Computed values

crystal	space group	case	theory	remark	result
alpha-quartz SiO2	P3221	complex of germanium incorporated on the silicon sublattice and phosphorus incorporated on the silicon sublattice, defect charge of +1	r2SCAN meta-GGA	-	net atomic charge from Bader analysis for one O atom 4.7 Å from the center of the defect -1.63 e
pristine monoclinic HfO2(-111)	-	surface O atom (bonded to 3 Hf, and to Si of the adsorbate; 0.2 Å below the adsorbate-free surface's top heavy atom) beside reacted Si2Cl6 (split into Cl4Si2 (on Hf and O) and 2 × Cl (on Hf)), adsorbed at an areal density of 0.76/nm²	r²SCAN on r²SCAN+rVV10 geometries	other products may be lower	atoms-in-molecules (AIM) charge on O in the ground state -1.54 e; Bader atomic charge q(O) in the core-hole final state, hole charge counted -0.92 e
clean α-Al2O3(0001) surface	-	O atom (bonded to C, and to Al of the surface) of intact adsorbed HCOOH, adsorbed at an areal density of 0.73/nm²	r²SCAN on r²SCAN+rVV10 geometries	at best metastable, as a reacted form is lower	atoms-in-molecules (AIM) charge on O in the ground state -1.29 e